ZnTe, F-on-Te substitution (F_Te), charge +1, F relaxed off the site, no free-carrier scattering, 1e20 defects/cm³
functional: r2SCAN + T-matrix and Boltzmann transport
remark: this method missed its lab check on dopants that give free carriers; the defect's scattering is probably a little low
relative decrease in lattice thermal conductivity κ_L at room temperature: 62 %
increase in thermal resistivity at room temperature: 91 m K/kW

cyclo[C(CHCH3)CHCHCHCH]* + O* → cyclo[C(CHCH2)CHCHCHCH]* + OH* on Rh(100)
functional: harmonic transition-state theory on RPBE//rev-vdW-DF2
remark: a lower path, on which other bonds change too, may exist
200 °C forward rate constant per site at unit coverages, log10(k/s⁻¹): 3.4
300 °C forward rate constant per site at unit coverages, log10(k/s⁻¹): 5.0
400 °C forward rate constant per site at unit coverages, log10(k/s⁻¹): 6.1
log10 of the reverse rate coefficient in s⁻¹ per surface site at 300 °C, for unit coverages of the reacting species: 2.9

Ge, pair made of a substitutional Al dopant and a substitutional S dopant (Al_Ge–S_Ge), net spin 0 μB at charge +1 and 1 μB at charge 0
functional: r2SCAN
remark: depends on the cell's size; such values missed their lab check
Franck–Condon relaxation energy in charge state +1 after a vertical transition from charge state 0: 0.03 eV
Huang–Rhys factor S for relaxation in charge state +1 from the geometry of charge state 0: 1.9
effective phonon energy ħΩ in charge state +1, along the +1/0 configuration coordinate: 15 meV
Franck–Condon relaxation energy in charge state 0 after a vertical transition from charge state +1: 0.02 eV
Huang–Rhys factor S for relaxation in charge state 0 from the geometry of charge state +1: 1.7
effective phonon energy ħΩ in charge state 0, along the +1/0 configuration coordinate: 13 meV

rutile SnO2, Pd-on-Sn substitution (Pd_Sn), in its lowest form at each charge
functional: HSE06
remark: the supercell may bias an open shell's anisotropy; a doubtful electronic state; not checked against measurements
E_f(strained) − E_f(unstrained) for q = -1 at E_F = E_VBM, hydrostatic ΔV/V_0 = -1.5%: -2 meV
E_f(strained) − E_f(unstrained) for q = -1 at E_F = E_VBM, hydrostatic ΔV/V_0 = +1.5%: -4 meV
change in defect formation energy at -2% biaxial strain in the (001) plane for charge state -1, with the Fermi level at the VBM: -85 meV
change in defect formation energy at +2% biaxial strain in the (001) plane for charge state -1, with the Fermi level at the VBM: -124 meV
strain-induced shift in formation energy for charge state q = -1 with E_F at the valence band maximum, uniaxial stress along [100], ε = -1%: -4 meV
strain-induced shift in formation energy for charge state q = -1 with E_F at the valence band maximum, uniaxial stress along [100], ε = +1%: 6 meV

(Ca, Hf) co-doped layered hexagonal AlN with 8.33% Ca and 8.33% Hf on the cation sites, layers held flat, clamped to the wurtzite phase's (0001) plane at -3% biaxial strain, one quasi-random Al40Ca4Hf4N48 cell
functional: HSE06 on r2SCAN+rVV10 geometries
remark: not checked against measurements
energy relative to the wurtzite film: 584.4 meV per formula unit

surface reaction SiH3CH3_ad → SiH2CH3_ad + H_ad on Si-terminated Mo3Si(110) in the presence of 17.7 coadsorbed Mo per nm², 1.35 nm² cell
functional: RPBE//rev-vdW-DF2
remark: no saddle, as the path falls straight to the products; a reactant or product has no intact minimum; further bonds break past the saddle
barrier along the proposed path, relative to the gas-phase reactant: -0.49 eV

adsorbate-free GaAs(110), reaction GeH4(g) → GeH3* + H* (dissociative adsorption; GeH3 goes to the Ga atom and H to the As atom) at two bonded surface atoms (bare Ga and bare As), 1.35 nm² cell
functional: HSE06-D3(BJ)//r2SCAN+rVV10
remark: r2SCAN+rVV10 missed its lab check on barriers
activation energy from the adsorbed state: 1.19 eV
energy of the transition state above the separated reactants: 0.71 eV
barrier for the reverse reaction: 0.91 eV
overall energy barrier (largest rise from any state to a later one): 1.19 eV

amorphous Ga2O3, O atom (bonded to 3 Ga; 2.59 Å from the defect) (the higher in shift of 2 such) at an O vacancy holding one H (charge -1; as H on metal; the missing O was bonded to 3 Ga; nearest metals Ga at 1.9 Å, Ga at 2.0 Å, Ga at 2.2 Å, Ga at 3.0 Å and Ga at 3.2 Å)
functional: r2SCAN
remark: not checked against measurements; a learned potential made the glass; metals trap two of the electrons; without the cell's charged background, about 0.2 eV higher per unit of positive charge; with the core hole its sign may differ
initial-state oxygen 1s core-electron binding energy minus its mean value in the film without defects: 0.55 eV
initial-state O 1s core-level binding energy shift relative to the same atom in the defect-free structure: 0.52 eV

non-crystalline In–Ga–Zn oxide with [In]:[Ga]:[Zn] = 2:1:1, O atom (bonded to 3 In and 1 Zn; to 3 In without the defect; 3.55 Å from the defect) at interstitial H (charge -1; as a hydroxyl; nearest metals In at 2.4 Å, Ga at 2.5 Å, In at 2.8 Å, In at 2.8 Å and In at 3.2 Å)
functional: r2SCAN
remark: such values missed their lab check; a learned potential made the glass; it may ionize in a larger cell; metals trap two of the electrons, and in HSE06 such forms are almost never as stable as charge +1; includes a lasting rearrangement of the glass
¹⁷O quadrupolar coupling constant C_Q: 3.76 MHz
quadrupolar asymmetry parameter η_Q: 0.80

non-crystalline In–Ga–Zn oxide with [In]:[Ga]:[Zn] = 1:1:2, O atom (bonded to 3 In and 1 Zn at 1.91 to 2.30 Å), defect-free, quenched sample 7
functional: r2SCAN
remark: such values missed their lab check; a learned potential made the glass
¹⁷O quadrupolar coupling constant C_Q: -2.46 MHz
quadrupolar asymmetry parameter η_Q: 0.23

one Zr atom filling a single Ti vacancy 0.4 Å beneath the Si/Ti-terminated (210) facet of TiSi, axes b < c < a
functional: rev-vdW-DF2
height of Zr relative to the top atomic plane of the clean surface: -0.22 angstrom
Zr displacement from the ideal lattice site: 0.21 angstrom
d_min(Zr–Si): 2.60 angstrom
d_min(Zr–Ti): 3.19 angstrom
Bader charge of the zirconium atom: 1.20 e
largest host-lattice atomic displacement u_max: 0.12 angstrom

AlN (wurtzite), Ga content 16.7% and Lu content 16.7% of cation sites, stress-free, one quasi-random Al32Ga8Lu8N48 cell, lowest unconstrained path found for polarization reversal in 48 formula units
functional: PBEsol
remark: not checked against measurements
activation barrier for ferroelectric switching: 72.9 meV per formula unit

interstitial H near Si3N4 on polar GaN faces, 5.0 Å into the amorphous Si3N4 from interface 1, the Ga face, (0001), of GaN against Si3N4, bonded to 1 N at charge +1, bonded to 1 Si at charge -1, Fermi level at the VBM of GaN, against H2 molecules
functional: HSE06
remark: one site in one model; its depth differs with its charge; not checked against measurements
formation energy, charge state +1: -2.63 eV

a-GaZnO (Ga:Zn = 1:1), O atom (bonded to 3 Ga; 2.64 Å from the defect) at an O vacancy holding one H (charge +1; as H on metal; the missing O was bonded to 2 Ga and 1 Zn; nearest metals Ga at 1.8 Å, Zn at 2.0 Å, Ga at 3.1 Å, Ga at 3.5 Å and Zn at 3.6 Å)
functional: LAK on r2SCAN geometries
remark: such values missed their lab check; a learned potential made the glass
¹⁷O quadrupolar coupling constant C_Q: 3.90 MHz

[Al(C3H2O4)3]3− in water, octahedral, singlet, ligand bound by 6 carboxyl O; ligand, in any protonation state: malonate
functional: B3LYP-D4/C-PCM with 12 explicit outer waters
d_av(Al–O_carboxyl): 1.891 angstrom
total number of HBs donated to the outer solvating waters: 0.00
number of HOH···solute hydrogen bonds from the outer waters: 11

the reaction Mo((CH3)3CN)2Cl2* → Mo((CH3)3CN)2Cl* + Cl* on Mo(110) precovered with 9.1 NH per nm², 1.75 nm² cell
functional: RPBE//rev-vdW-DF2
remark: the layer has a lower arrangement that the search missed; the barrier may be far too high, as the path may not begin at the reactant's lowest pose; no saddle was found on the path
barrier along the proposed path, relative to the gas-phase reactant: 0.79 eV

SiH3-SiH3 as a silicon cluster model, Si-Si bond oxidized by H2O2(aq), 6 further explicit waters, etchant at 1 mol/L, multistep oxidation
functional: LC-ωPBE-D3(BJ)/SMD//B3LYP-D4
remark: this method missed its lab check
ΔG(separated reactants → reactant complex) at 25 °C: 32.3 kJ mol⁻¹
ΔG‡(TS1) relative to separated reactants (Si–O formation + 2 H transfers, 25 °C): 103.3 kJ mol⁻¹
Gibbs free energy change for forming the intermediate adduct from the separated reactants at 25 °C: 94.4 kJ mol⁻¹
free energy of the second transition state (formation of the Si-O bond, cleavage of the Si-Si and O-O bonds and 2 hydrogen transfers) with respect to the isolated reactants at 25 °C: 152.8 kJ mol⁻¹
relative Gibbs energy of the post-reaction complex (25 °C, separated reactants as zero): -461.1 kJ mol⁻¹

gas-phase proton-transfer reaction SiHCl3 + CH3CH2OH → SiCl3OCH2CH3 + H2
functional: r2SCAN-D4//ωB97X-D3(BJ)
remark: the same calculation in ωB97M-V missed its lab check on activation energies
enthalpy of the singlet transition state relative to the separated reactants at 298 K: 95.5 kJ mol⁻¹

wurtzite GaN [P63mc], Mn on Ga's site next to interstitial F, charge 0, spin 3/2, about Cs symmetry, nucleus: Ga with 4 N at 1.93 to 1.96 Å, 3.19 Å from the atom with the most spin, mean of 2 alike
functional: DD-PBE0 on HSE06 geometries
e²qQ/h for ⁶⁹Ga: 7.31 MHz
integrated spin magnetization in the atom's Voronoi volume: 0.003 electrons

initially bare tetragonal SrTiO3(001), TiO2-ended, after replacing 2.5 O per nm² by S, reaction O(surface) + 1/2 S2(g) → S(surface) + 1/2 O2(g), 1.21 nm² cell
functional: r2SCAN+rVV10
remark: not checked against measurements; a rebuilt layer, which a real surface needn't reach
mean reaction energy between zero coverage and this coverage: 1.48 eV

Rh_i in amorphous Sc2O3, charge +1, mean over cells
functional: r2SCAN
remark: a learned potential made the glass
Bader charge of Rh in the initial state of the migration: 0.44 e
total spin magnetic moment at the initial NEB endpoint: 0.0 Bohr magnetons
first-neighbor distance of Rh at the starting point of the migration path: 2.02 angstrom
E_strain(IS) of the amorphous host, migration: 1.32 eV

Al3Sc [Pm-3m], dissolved Be, rich limits set by the pure elements or spontaneous vacancies, ignoring other compounds
functional: r2SCAN
remark: this method missed its lab check
Al-rich equilibrium activation enthalpy of diffusion via V_Al, with its most stable site as the zero of energy: 2.68 eV
Sc-rich equilibrium activation enthalpy of diffusion via V_Al, with its most stable site as the zero of energy: 2.02 eV

defect-free freestanding 1H-MoS2 monolayer with one H atom on it
functional: r2SCAN+rVV10
remark: r2SCAN+rVV10 missed the one such barrier measured
energy of the penetration transition state with respect to the isolated atom: 0.22 eV
energy relative to ½ H2 at the transition state for passing through: 2.55 eV

4H-SiC(1-100)/SiO2 interface structure, Si atom (bonded to 1 H at 1.74 Å and 3 C at 1.81 to 1.86 Å; bonded to the added H; 1.4 Å into the 4H-SiC from the interface) at interstitial H (charge +1; 2.9 Å into the 4H-SiC from the interface) in a stack
functional: HSE06 ΔSCF
remark: atoms' shifts narrowly missed their lab check; one small model of the interface; the frozen core made Si's shifts 12% too large in test molecules
defect-induced shift in the Si 2p binding energy of the same atom: 1.50 eV